Simulation summary

VRh3Ga2 (P4/mmm) by r²SCAN => E_f -0.63 eV per atom
Rb2MoOBr5 (I4mm) by r²SCAN+U+rVV10 => E_f -1.45 eV per atom
TaAsO4 (Pnna) by r²SCAN => E_f -2.28 eV per atom
RbCaBiI6 (P312) by r²SCAN+rVV10 => E_f -1.20 eV per atom
NaCuUS4 (P2_1/m) by r²SCAN => E_f -1.16 eV per atom
NbRhCuIn (F-43m) by r²SCAN => E_f -0.27 eV per atom
K3CePa2Te6 (C2/m) by r²SCAN+rVV10 => E_f -1.30 eV per atom
AuTa2Se6 (C2/m) by r²SCAN+rVV10 => E_f -0.66 eV per atom
Na8Mn4O11 (P1) by r²SCAN+U => E_f -1.90 eV per atom
PtCu3Au4 (C2/m) by r²SCAN => E_f 0.01 eV per atom
CuSb2Xe2F16 (P2_1/c) by r²SCAN+U+rVV10 => E_f -1.88 eV per atom
Rb3Tm3NpS8 (R-3m) by r²SCAN+rVV10 => E_f -2.12 eV per atom
Hf2ZrCo2Pd2As4 (Pm) by r²SCAN => E_f -0.77 eV per atom
CaNi4Cu8 (I4/mmm) by r²SCAN => E_f -0.02 eV per atom
Ca2(SO3)(SO4) (P-1) by r²SCAN => E_f -2.30 eV per atom
Ca2SbBr (C2/c) by r²SCAN+rVV10 => E_f -1.63 eV per atom